First-principles data

the reaction Ru(cyclo[CCHCHCHCHCH])(tmm)* → Ru(tmm)* + cyclo[CCHCHCHCHCH]* on Ru(0001), tmm: trimethylenemethane; r2SCAN+rVV10//rev-vdW-DF2 (remark: the same calculation in rev-vdW-DF2 missed its lab check); E_TS − E_IS, with the adsorbed reactant as initial state: 0.90 eV
MoO2(a) → MoO(a) + O(a) on the Mo(110) facet; optB88-vdW//rev-vdW-DF2 (remark: the same calculation in rev-vdW-DF2 missed its lab check; the saddle has no imaginary mode on a rigid slab; an earlier saddle may be higher); E_TS − E_IS, with the adsorbed reactant as initial state: 0.15 eV